Simulation summary

compound, symmetry, case, theory, result
PbSnSSe, No. 11, "(010) surface, 6.3 Å film", HSE06, average nearest-neighbor distance 2.625 angstrom; film thickness t from the outermost nuclear positions 4.174 angstrom; minimum interatomic distance 2.392 angstrom
Hf3Ni2Zn9, No. 71, "(001) surface, 10.9 Å film", r2SCAN, average nearest-neighbor distance 2.493 angstrom; film thickness t from the outermost nuclear positions 9.417 angstrom; minimum interatomic distance 2.409 angstrom
Ag2Cu7Al3, No. 44, "(010) surface, 5.5 Å film", r2SCAN, average nearest-neighbor distance 2.584 angstrom; film thickness t from the outermost nuclear positions 3.992 angstrom; minimum interatomic distance 2.518 angstrom
CaV3O8, No. 12, "(110) surface, 9.3 Å film", r2SCAN, average nearest-neighbor distance 1.734 angstrom; film thickness t from the outermost nuclear positions 7.324 angstrom; minimum interatomic distance 1.595 angstrom
NiWO4, No. 14, "(001) surface, 5.0 Å film", r2SCAN, average nearest-neighbor distance 1.831 angstrom; film thickness t from the outermost nuclear positions 4.171 angstrom; minimum interatomic distance 1.779 angstrom
InAl2NP2, No. 44, "(100) surface, 7.5 Å film", HSE06, average nearest-neighbor distance 2.048 angstrom; film thickness t from the outermost nuclear positions 6.294 angstrom; minimum interatomic distance 1.779 angstrom
Cu2CdSiS2Te2, No. 42, "(110) surface, 8.6 Å film", r2SCAN, average nearest-neighbor distance 2.326 angstrom; film thickness t from the outermost nuclear positions 8.462 angstrom; minimum interatomic distance 2.055 angstrom
Hf2S2SeTe, No. 6, "atomically thin sheet, 2 layers", r²SCAN+D3(BJ), average nearest-neighbor distance 2.610 angstrom; height difference Δz between the highest and lowest atoms 9.830 angstrom; average interlayer spacing 6.373 angstrom
Ca2RhIn3, No. 194, "(10-10) surface, 5.1 Å film", r2SCAN, average nearest-neighbor distance 2.979 angstrom; film thickness t from the outermost nuclear positions 3.804 angstrom; minimum interatomic distance 2.802 angstrom
IrB, -, "slab model of the (100) surface, about 8 Å thick, with Co for the outermost Ir", PBEsol, average nearest-neighbor distance 1.949 angstrom; height difference Δz between the highest and lowest atoms 6.690 angstrom; nearest-neighbor distance between a substituted site and the rest of the film 1.929 angstrom
cubic BaF2, -, "(110) surface, 6.5 Å film", HSE06, average nearest-neighbor distance 2.610 angstrom; film thickness t from the outermost nuclear positions 4.216 angstrom; minimum interatomic distance 2.578 angstrom
Nb4InC2P, No. 187, "(11-20) surface, 6.4 Å film", r2SCAN, average nearest-neighbor distance 2.277 angstrom; film thickness t from the outermost nuclear positions 5.522 angstrom; minimum interatomic distance 2.060 angstrom
Ta2Nb2CN3, No. 164, "(11-20) surface, 7.7 Å film", r2SCAN, average nearest-neighbor distance 2.076 angstrom; film thickness t from the outermost nuclear positions 6.505 angstrom; minimum interatomic distance 2.003 angstrom
YScPd, No. 62, "(001) surface, 4.2 Å film", r2SCAN, average nearest-neighbor distance 2.585 angstrom; film thickness t from the outermost nuclear positions 2.486 angstrom; minimum interatomic distance 2.528 angstrom
Cu2SiSe3, No. 9, "(010) surface, 11.6 Å film", r2SCAN, average nearest-neighbor distance 2.299 angstrom; film thickness t from the outermost nuclear positions 10.26 angstrom; minimum interatomic distance 2.250 angstrom
FeCo2Ni, No. 160, "(11-20) surface, 4.9 Å film", PBEsol, average nearest-neighbor distance 2.362 angstrom; film thickness t from the outermost nuclear positions 3.714 angstrom; minimum interatomic distance 2.342 angstrom
ZnPbF6, No. 148, "(10-10) surface, 7.6 Å film", PBEsol, average nearest-neighbor distance 1.978 angstrom; film thickness t from the outermost nuclear positions 8.742 angstrom; minimum interatomic distance 1.757 angstrom
Al2Si2O7, No. 14, "(010) surface, 14.0 Å film", HSE06, average nearest-neighbor distance 1.653 angstrom; film thickness t from the outermost nuclear positions 13.11 angstrom; minimum interatomic distance 1.570 angstrom
HfZrBi, No. 107, "(110) surface, 13.2 Å film", r2SCAN, average nearest-neighbor distance 3.016 angstrom; film thickness t from the outermost nuclear positions 11.36 angstrom; minimum interatomic distance 2.950 angstrom
Sr2CaGa2Ge2, No. 71, "(010) surface, 4.6 Å film", r2SCAN, average nearest-neighbor distance 2.726 angstrom; film thickness t from the outermost nuclear positions 3.145 angstrom; minimum interatomic distance 2.475 angstrom
Li5CuO4, -, "slab model of the (100) surface, about 10 Å thick (on the ordered crystal's own axes), with Na for the outermost Li", PBEsol, average nearest-neighbor distance 1.905 angstrom; height difference Δz between the highest and lowest atoms 9.428 angstrom; nearest-neighbor distance between a substituted site and the rest of the film 2.123 angstrom
Nb4Ru5Co, No. 12, "(010) surface, 8.4 Å film", r2SCAN, average nearest-neighbor distance 2.557 angstrom; film thickness t from the outermost nuclear positions 6.533 angstrom; minimum interatomic distance 2.499 angstrom
WCo2Ni, -, "slab model of the (100) surface, about 9 Å thick ({110} on the underlying tetragonal axes), with Fe for the outermost Co", PBEsol, average nearest-neighbor distance 2.475 angstrom; height difference Δz between the highest and lowest atoms 7.204 angstrom; nearest-neighbor distance between a substituted site and the rest of the film 2.439 angstrom
ScZrZn3, No. 63, "(001) surface, 8.5 Å film", r2SCAN, average nearest-neighbor distance 2.645 angstrom; film thickness t from the outermost nuclear positions 6.603 angstrom; minimum interatomic distance 2.405 angstrom